Simulation summary

formula & symmetry & case & theory & remark & result \\
\hline
cubic carbon & Fd3̄m & magnesium interstitial defect, defect conc. 1E20/cm³, charge 0 & PBEsol (partly with r2SCAN force constants) + T-matrix and Boltzmann transport & the same calculation in r2SCAN missed its lab check; from a small supercell, whose images affect the defect strongly & lattice thermal conductivity at 300 K with a boundary scattering length of 20 nm 54.9 W/(m K); lattice thermal conductivity at 300 K with a boundary scattering length of 100 nm 120 W/(m K); lattice thermal conductivity at 300 K with a boundary scattering length of 1000 nm 199 W/(m K) \\
3C-silicon carbide & F4̄3m & iron at the silicon position, 1 × 10²⁰ cm⁻³ defects in the +1 charge state, 1 unpaired electron each, excluding scattering by free carriers & HSE06 (partly with r2SCAN force constants) + T-matrix and Boltzmann transport & the same calculation in r2SCAN missed its lab check on dopants that give free carriers; the defect's scattering is probably a little low; leaves out scattering by the defect's spin or reorientation; may not be converged in the phonon mesh; from a small supercell, whose images affect the defect strongly & lattice thermal conductivity at 300 K with a boundary scattering length of 20 nm 30.4 W/(m K); lattice thermal conductivity at 300 K with a boundary scattering length of 100 nm 67.3 W/(m K); lattice thermal conductivity at 300 K with a boundary scattering length of 1000 nm 125 W/(m K) \\
corundum-type gallium(III) oxide & - & hydrogen interstitial defect, +1 charge state, 1 × 10²⁰ defects per cm³, excluding scattering by free carriers, isotropic average & r2SCAN + T-matrix and Boltzmann transport & this method missed its lab check on dopants that give free carriers; the defect's scattering is probably a little low & κ_L (300 K, massless defect, IFC perturbation only) 15.4 W/(m K) \\
wurtzite AlN & P63mc & C on N's site, charge -1, no free-carrier scattering, averaged over directions & PBEsol (partly with r2SCAN force constants) + T-matrix and Boltzmann transport & the same calculation in r2SCAN missed its lab check on dopants that give free carriers; the defect's scattering is probably a little low; the change in the bonds probably reaches beyond the atoms calculated & κ_ph (T = 300 K, n_def = 1 × 10¹⁷ cm⁻³) 313 W/(m K); lattice thermal conductivity (LTC) with 1 × 10^18 defects/cm^3 at T = 300 K 312 W/(m K); κ_ph (T = 300 K, n_def = 1 × 10¹⁹ cm⁻³) 307 W/(m K); κ_L at 300 K with 1 × 10²⁰ defects/cm³ 270 W/(m K); 300 K lattice thermal conductivity at a defect density of 1E21 cm-3 159 W/(m K) \\
zinc-blende Ge₀.₅Si₀.₅ & - & tungsten at the silicon position, ordered host lattice, charge-neutral defect with 2 unpaired electron spins, N_defect = 1 x 10^20 cm^-3 & PBEsol (partly with r2SCAN force constants) + T-matrix and Boltzmann transport & the same calculation in r2SCAN missed its lab check; leaves out scattering by the defect's spin or reorientation; from a small supercell, whose images affect the defect strongly; the real, disordered material conducts heat much less well & lattice thermal conductivity κ_L at 300 K in the mass-only approximation for defect scattering 41.0 W/(m K); κ_lat at 300 K with the defect modeled as a pure force-constant perturbation 50.7 W/(m K) \\
alpha-aluminum oxide & R3̄c & arsenic at the oxygen position, -1 charge state, 1 × 10²⁰ defects per cm³, excluding scattering by free carriers, isotropic average & HSE06 (partly with r2SCAN force constants) + T-matrix and Boltzmann transport & the same calculation in r2SCAN missed its lab check on dopants that give free carriers; the defect's scattering is probably a little low & lattice thermal conductivity at 300 K with a boundary scattering length of 20 nm 9.47 W/(m K); lattice thermal conductivity at 300 K with a boundary scattering length of 100 nm 13.9 W/(m K); lattice thermal conductivity at 300 K with a boundary scattering length of 1000 nm 19.7 W/(m K) \\
monoclinic hafnia & P2₁/c & arsenic at the hafnium position, q = -1, w/o free-carrier scattering, directional avg. & PBEsol (partly with r2SCAN force constants) + T-matrix and Boltzmann transport & the same calculation in r2SCAN missed its lab check on dopants that give free carriers; the defect's scattering is probably a little low; the host's anharmonic force constants fit less well than usual & κ_ph (T = 300 K, n_def = 1 × 10¹⁷ cm⁻³) 13.1 W/(m K); lattice thermal conductivity (LTC) with 1 × 10^18 defects/cm^3 at T = 300 K 13.1 W/(m K); κ_ph (T = 300 K, n_def = 1 × 10¹⁹ cm⁻³) 13.0 W/(m K); κ_L at 300 K with 1 × 10²⁰ defects/cm³ 11.9 W/(m K); 300 K lattice thermal conductivity at a defect density of 1E21 cm-3 7.82 W/(m K) \\
wurtzite gallium nitride & - & platinum at the gallium position, neutral charge state, spin moment 3 μ_B, defect density 1×10²⁰ cm⁻³ & r2SCAN + T-matrix and Boltzmann transport & this method missed its lab check; leaves out scattering by the defect's spin or reorientation & lattice thermal conductivity perpendicular to the c axis at 300 K 93.1 W/(m K); lattice thermal conductivity along the c axis at 300 K 93.9 W/(m K) \\
wurtzite zinc oxide & - & boron at the zinc position, defect charge +1, concentration 1e20 cm⁻³, carrier-phonon scattering not included & r2SCAN + T-matrix and Boltzmann transport & this method missed its lab check on dopants that give free carriers; the defect's scattering is probably a little low & lattice thermal conductivity perpendicular to the c axis at 300 K 34.0 W/(m K); lattice thermal conductivity along the c axis at 300 K 38.1 W/(m K) \\
MgO & Fm-3m & Sb on Mg's site, charge +3, no free-carrier scattering, 1e20 defects/cm³ & HSE06 (partly with r2SCAN force constants) + T-matrix and Boltzmann transport & the same calculation in r2SCAN missed its lab check on dopants that give free carriers; the defect's scattering is probably a little low & lattice thermal conductivity at 300 K with a boundary scattering length of 20 nm 15.1 W/(m K); lattice thermal conductivity at 300 K with a boundary scattering length of 100 nm 22.3 W/(m K); lattice thermal conductivity at 300 K with a boundary scattering length of 1000 nm 29.2 W/(m K) \\
diamond-cubic Ge & Fd-3m & H on Ge's site, charge -3, H relaxed off the site, like an interstitial beside a vacancy, no free-carrier scattering, 1e20 defects/cm³ & HSE06 (partly with r2SCAN force constants) + T-matrix and Boltzmann transport & the same calculation in r2SCAN missed its lab check on dopants that give free carriers; rough, as its electronic state depends on the k-points; rough, as an atom is too loosely held to be harmonic & lattice thermal conductivity at 300 K with a boundary scattering length of 20 nm 5.62 W/(m K); lattice thermal conductivity at 300 K with a boundary scattering length of 100 nm 9.14 W/(m K); lattice thermal conductivity at 300 K with a boundary scattering length of 1000 nm 13.6 W/(m K) \\
bixbyite indium(III) oxide & Ia3̄ & gallium at the indium position, In site with S₆ symmetry, charge state +2, free-carrier scattering neglected, defect concentration 1 × 10²⁰ cm⁻³ & HSE06 (partly with r2SCAN force constants) + T-matrix and Boltzmann transport & the same calculation in r2SCAN missed its lab check on dopants that give free carriers; rough, as an atom is too loosely held to be harmonic & lattice thermal conductivity κ_L at 300 K in the mass-only approximation for defect scattering 12.6 W/(m K) \\
c-boron nitride & - & oxygen interstitial defect, 1 × 10²⁰ cm⁻³ defects in the +1 charge state, 1 unpaired electron each, excluding scattering by free carriers & r2SCAN + T-matrix and Boltzmann transport & this method missed its lab check on dopants that give free carriers; the defect's scattering is probably a little low; leaves out scattering by the defect's spin or reorientation & lattice thermal conductivity at 300 K with a boundary scattering length of 20 nm 55.9 W/(m K); lattice thermal conductivity at 300 K with a boundary scattering length of 100 nm 137 W/(m K); lattice thermal conductivity at 300 K with a boundary scattering length of 1000 nm 264 W/(m K) \\
rhombohedral indium gallium zinc oxide & R3m & vacant O lattice site, ordered configuration, O site (3 Ga, 1 Zn neighbors), charge state q = 0, n_def = 1 × 10²⁰ cm⁻³, direction-averaged & HSE06 (partly with r2SCAN force constants) + T-matrix and Boltzmann transport & the same calculation in r2SCAN missed its lab check; the real, disordered material conducts heat much less well; a lower structure may have been missed; this charge state may not be the stable one & lattice thermal conductivity at 300 K with a boundary scattering length of 20 nm 5.14 W/(m K); lattice thermal conductivity at 300 K with a boundary scattering length of 100 nm 8.84 W/(m K); lattice thermal conductivity at 300 K with a boundary scattering length of 1000 nm 15.0 W/(m K) \\
zinc-blende GaAs & F-43m & Ru on Ga's site, charge +1, no free-carrier scattering, 1e20 defects/cm³ & PBEsol (partly with r2SCAN force constants) + T-matrix and Boltzmann transport & the same calculation in r2SCAN missed its lab check on dopants that give free carriers; the defect's scattering is probably a little low; from a small supercell, whose images affect the defect strongly & lattice thermal conductivity at 300 K with a boundary scattering length of 20 nm 5.34 W/(m K); lattice thermal conductivity at 300 K with a boundary scattering length of 100 nm 11.1 W/(m K); lattice thermal conductivity at 300 K with a boundary scattering length of 1000 nm 20.7 W/(m K) \\
w-indium nitride & - & hydrogen at the nitrogen position, defect charge +2, concentration 1e20 cm⁻³, carrier-phonon scattering not included & HSE06 (partly with r2SCAN force constants) + T-matrix and Boltzmann transport & the same calculation in r2SCAN missed its lab check on dopants that give free carriers; the defect's scattering is probably a little low; rough, as an atom is too loosely held to be harmonic & lattice thermal conductivity perpendicular to the c axis at 300 K 42.5 W/(m K); lattice thermal conductivity along the c axis at 300 K 43.0 W/(m K) \\
zinc-blende boron phosphide & F4̄3m & silicon interstitial defect, defect charge +2, concentration 1e20 cm⁻³, carrier-phonon scattering not included & HSE06 (partly with r2SCAN force constants) + T-matrix and Boltzmann transport & the same calculation in r2SCAN missed its lab check on dopants that give free carriers; from a small supercell, whose images affect the defect strongly; the force constants are rough & κ_L (300 K, massless defect, IFC perturbation only) 246 W/(m K) \\
zinc-blende aluminum phosphide & F4̄3m & hydrogen interstitial defect, defect charge +1, concentration 1e20 cm⁻³, carrier-phonon scattering not included & PBEsol (partly with r2SCAN force constants) + T-matrix and Boltzmann transport & the same calculation in r2SCAN missed its lab check on dopants that give free carriers; the defect's scattering is probably a little low; rough, as an atom is too loosely held to be harmonic; rough, as it relaxed to another structure than r2SCAN's; that move may be an artifact of one k-point & κ_L (300 K, massless defect, IFC perturbation only) 35.9 W/(m K) \\
monoclinic zirconium dioxide & - & gallium at the zirconium position, q = -1, w/o free-carrier scattering, directional avg. & HSE06 (partly with r2SCAN force constants) + T-matrix and Boltzmann transport & the same calculation in r2SCAN missed its lab check on dopants that give free carriers; the defect's scattering is probably a little low; the host's anharmonic force constants fit less well than usual & κ_ph (T = 300 K, n_def = 1 × 10¹⁷ cm⁻³) 11.1 W/(m K); lattice thermal conductivity (LTC) with 1 × 10^18 defects/cm^3 at T = 300 K 11.1 W/(m K); κ_ph (T = 300 K, n_def = 1 × 10¹⁹ cm⁻³) 10.9 W/(m K); κ_L at 300 K with 1 × 10²⁰ defects/cm³ 9.54 W/(m K); 300 K lattice thermal conductivity at a defect density of 1E21 cm-3 5.87 W/(m K) \\
β-silicon nitride & - & carbon at the silicon position, charge state 0, defect concentration 1×10²⁰ cm⁻³, orientational average & r2SCAN + T-matrix and Boltzmann transport & this method missed its lab check; this method makes the pure crystal's conductivity far too high & lattice thermal conductivity at 300 K with a boundary scattering length of 20 nm 21.5 W/(m K); lattice thermal conductivity at 300 K with a boundary scattering length of 100 nm 51.2 W/(m K); lattice thermal conductivity at 300 K with a boundary scattering length of 1000 nm 107 W/(m K) \\
zinc-blende InAs & F-43m & F on As's site, neutral, F relaxed off the site, like an interstitial beside a vacancy & r2SCAN + T-matrix and Boltzmann transport & this method missed its lab check; the host's gap nearly or wholly closes in this functional; rough, as a distortion around the defect is nearly unstable & κ_ph (T = 300 K, n_def = 1 × 10¹⁷ cm⁻³) 24.1 W/(m K); lattice thermal conductivity (LTC) with 1 × 10^18 defects/cm^3 at T = 300 K 23.1 W/(m K); κ_ph (T = 300 K, n_def = 1 × 10¹⁹ cm⁻³) 18.0 W/(m K); κ_L at 300 K with 1 × 10²⁰ defects/cm³ 8.91 W/(m K); 300 K lattice thermal conductivity at a defect density of 1E21 cm-3 3.47 W/(m K) \\